{"formula": "pristine m-HfO2(-111)", "case": "ordered monolayer of the alcohol C18H38O (R-OH → RO* + H*, R = octadecyl, H* on a surface anion)", "xc": "rev-vdW-DF2", "remark": "this kind of calculation missed its lab check; at one density or more, protons moved, so the layer isn't quite the equation's product", "surface density that minimises the energy per molecule, of the two values 2.29 and 4.58 [molecules/nm²]": 2.29}
{"formula": "bare Cu2O(111)", "case": "ordered monolayer of the carboxylic acid C12H24O3 (R-COOH → RCOO* + H*, R = 11-hydroxyundecyl, H* on a surface anion)", "xc": "optB88-vdW on rev-vdW-DF2 geometries", "remark": "this kind of calculation missed its lab check; a non-stoichiometric surface may be more stable; at one density or more, not every molecule is bonded to the surface; at one density or more, protons moved, so the layer isn't quite the equation's product; at one density or more, includes a rearrangement of the surface", "surface density that minimises the energy per molecule, of the two values 3.23 and 4.84 [molecules/nm²]": 3.23}
{"formula": "adsorbate-free Ru(0001) surface", "case": "ordered monolayer of the alcohol C4H10O (R-OH → RO* + ½ H2, R = butyl)", "xc": "BEEF-vdW on rev-vdW-DF2 geometries", "remark": "this kind of calculation missed its lab check", "grafting density giving the lowest per-molecule energy (of 3.97, 4.54 and 5.29) [molecules/nm²]": 3.97}
{"formula": "adsorbate-free Mo(110) surface", "case": "ordered monolayer of the phosphonic acid C18H39O3P (R-PO(OH)2 → RPO3* + H2, R = octadecyl)", "xc": "r²SCAN+rVV10 on rev-vdW-DF2 geometries", "remark": "this kind of calculation missed its lab check", "grafting density giving the lowest per-molecule energy (of 3.58, 4.09 and 4.77) [molecules/nm²]": 3.58}